r2SCAN-D4/SMD//B3LYP-D4 run on Si–C bond cleavage by aqueous HF2⁻ in the low-k organosilicate cluster model SiF3-CH3, 1 further explicit water, etchant at 1 mol/L, an alternative to the lowest path found, associative path (remark: this method missed its lab check; with so few waters the separated reactants lie too high, so the etchant seems too reactive) finished: Gibbs energy barrier at 25 °C (largest rise from the reactants or any minimum reached first) = 110.7 kJ/mol
r2SCAN run on cubic diamond (C), Ni at an interstitial site, neutral charge state finished: distance from Ni to C (the 3 nearest C) = 1.73 Å, stretching force constant between Ni and C (the 3 nearest C) = 24.2 eV/Å², distance from Ni to C (the 4th to 6th nearest C) = 1.76 Å, stretching force constant between Ni and C (the 4th to 6th nearest C) = 21.3 eV/Å²
transition-state theory on r2SCAN+rVV10 run on methylated amorphous SiO2 with 2.8 Si-CH3/nm² and 1.4 OH/nm² (model of SiOCH), reaction O-[C4H12NSi]* + HfCl4 → O-HfCl3* + [C4H12NSi]Cl at a full inhibitor layer of bis(dimethylamino)dimethylsilane (bound by SiMe2(NMe2)2 + H* → SiC4H12N* + C2H7N; 0.7 per nm²), in-plane cell area 1.45 nm², pressure of the gas 10 Pa (remark: not checked against measurements; one patch of a glass that a learned potential made; the slab may have a lower form; with estimated vibrations) finished: log10 of the prefactor of the reaction from the adsorbed state in s⁻¹ (250 °C) = 12.6, log10 of the rate constant of the reaction from the adsorbed state in s⁻¹ (250 °C) = -4.0
ωB97M-V//ωB97X-D3(BJ) run on the gas-phase ligand exchange Rh(CH2CHCH2)3 + AlH(CH3)2 → RhH(CH2CHCH2)2 + Al(CH2CHCH2)(CH3)2 finished: Eckart tunneling factor at the highest transition state (100 °C) = 1.1, Eckart tunneling factor at the highest transition state (200 °C) = 1, Eckart tunneling factor at the highest transition state (300 °C) = 1, Eckart tunneling factor at the highest transition state (400 °C) = 1
scalar-relativistic PBE0 run on isolated neutral Be–C diatomic system, lowest-lying state found, measured from the free-atom dissociation limit (remark: not checked against measurements) finished: interaction energy (0.6 Å apart) = 47.88 eV, interaction energy (0.7 Å apart) = 31.23 eV, interaction energy (0.8 Å apart) = 20.33 eV, interaction energy (0.9 Å apart) = 12.70 eV, interaction energy (1 Å apart) = 7.563 eV, interaction energy (1.1 Å apart) = 3.617 eV
HSE06 run on wurtzite GaN with Gd on 41.7% of the cation sites, stress-free, one quasi-random Ga28Gd20N48 cell, single domain (remark: not checked against measurements) finished: piezoelectric constant e33 = 1.64 C/m², piezoelectric constant e31 = -0.57 C/m², piezoelectric constant e15 = -0.33 C/m², piezoelectric constant e31,f of a clamped film = -1.50 C/m²
r2SCAN run on interstitial O in amorphous In-Ga-Zn oxide (In:Ga:Zn = 2:1:1), charge -1, with O bonded to In at 2.25 Å, In at 2.26 Å, In at 2.36 Å (remark: a learned potential made the glass; a lower form of another sort isn't counted) finished: Bader charge of that O = -0.94 e
PBE0-D3(BJ)/SMD//B3LYP-D4 with no outer waters run on aqueous conversion of [WO2(O2)(OH)]⁻ (roughly trigonal bipyramidal, singlet, ligand bound by 2 O) to [WO(O2)(OH)3]⁻ (pentagonal pyramidal, singlet, ligand bound by 2 O), balanced by liquid water; ligand, in any protonation state: peroxide (remark: not checked against measurements) finished: standard Gibbs energy change at 25 °C = 31.0 kJ/mol
ωB97M-V//r2SCAN+rVV10 run on bulk BaF2 (space group Fm-3m), etch reaction BaF2(s) + CH4(g) → BaF(CH3)(g) + HF(g) (remark: only r2SCAN+rVV10 has a lab check's verdict) finished: overall reaction energy per atom removed = 7.01 eV
r2SCAN run on low-density non-crystalline InGaZnO4 (mass density 5.53 g/cm³), Zn atom (bonded to 4 O; 3.36 Å from the defect) at an O vacancy (charge +2; the missing O was bonded to 1 In and 2 Ga; nearest metals In at 2.1 Å, Ga at 2.6 Å, Ga at 2.6 Å, In at 3.3 Å and Zn at 3.4 Å) (remark: not checked against measurements; a learned potential made the glass; without the cell's charged background, about 0.2 eV higher per unit of positive charge; with the core hole its sign may differ) finished: initial-state Zn 1s binding-energy shift (relative to its element's mean in the defect-free film) = -0.17 eV, initial-state Zn 1s binding-energy shift (relative to the same atom without the defect) = -0.14 eV
PBEsol ΔSCF on HSE06 geometries run on heterostructure of SiO2 on 4H-SiC with (11-20) substrate orientation, Si atom (bonded to 4 C at 1.83 to 1.88 Å; 2.6 Å from the defect's centre; 5.1 Å into the 4H-SiC from the interface) at interstitial C (charge +1; spin moment 1 μB; 7.3 Å into the 4H-SiC from the interface) in a stack (remark: atoms' shifts narrowly missed their lab check; one small model of the interface; the mean of any spin-split line; the frozen core made Si's shifts 12% too large in test molecules) finished: core-level Si 2p binding-energy shift (relative to the same atom without the defect) = 0.35 eV
optB88-vdW//rev-vdW-DF2 run on reaction RhO(Cp)* → Rh(Cp)* + O* on Rh(211) (remark: the same calculation in rev-vdW-DF2 missed its lab check; a bond is so stretched that an adsorbate may be little more than its pieces; the barrier may be far too high, as the path may not begin at the reactant's lowest pose) finished: activation barrier from the adsorbed reactant = 0.50 eV
PBEsol ΔSCF on r2SCAN geometries run on TiN(001)/amorphous HfO2/TiN(001) with an excess of 5.2 O atoms nm⁻², Hf atom (bonded to 7 O at 2.04 to 2.25 Å; 3.4 Å into the amorphous HfO2 from the electrode's outer plane) in a stack (remark: atoms' shifts narrowly missed their lab check; one small model of the interface; the stack has a lower, rebuilt form; the shift's zero is unsure by a few tenths of an eV; the frozen core made Hf's shifts 21% too large in test molecules) finished: core-level Hf 4f binding-energy shift (relative to the mean line 3 to 5.5 Å from the metal in the amorphous HfO2) = -0.08 eV, initial-state part of the Hf 4f shift (relative to the mean line 3 to 5.5 Å from the metal in the amorphous HfO2) = -0.04 eV, final-state (screening) part of the Hf 4f shift (relative to the mean line 3 to 5.5 Å from the metal in the amorphous HfO2) = -0.04 eV
HISS run on β-Si3N4 (space group P63/m, no. 176), C at an interstitial site, net magnetization 2 μB (q = 0), 1 μB (q = -1) finished: mass-weighted displacement ΔQ between the charge states (0/-1) = 2.88 amu^½ Å, largest displacement of an atom between the charge states (0/-1) = 0.37 Å
PBEsol ΔSCF on r2SCAN+rVV10 geometries run on gaseous (benzene)(1,3-cyclohexadiene)ruthenium (Ru(C6H6)(chd)), Ru atom (bonded to 10 C), free molecule (remark: its lab check passed, but lacked some of these elements; less sure for a transition metal in a compound) finished: core-level Ru 3d5/2 binding-energy shift (relative to Ru bonded to 10 C in gaseous RuCp2) = -0.38 eV
r2SCAN run on NbAs (space group I41md), free-standing 1.77 nm thick (001) film, 12 atomic layers, unlike faces with the top one Nb-terminated, with 8.3 H atoms/nm² adsorbed in an ordered layer on the top face (remark: magnetic here, unlike the bulk, perhaps spuriously) finished: relaxed interlayer spacing (layers 1 and 2 from the top) = 0.919 Å, relaxed interlayer spacing (layers 2 and 3 from the top) = 1.973 Å, relaxed interlayer spacing (layers 3 and 4 from the top) = 0.982 Å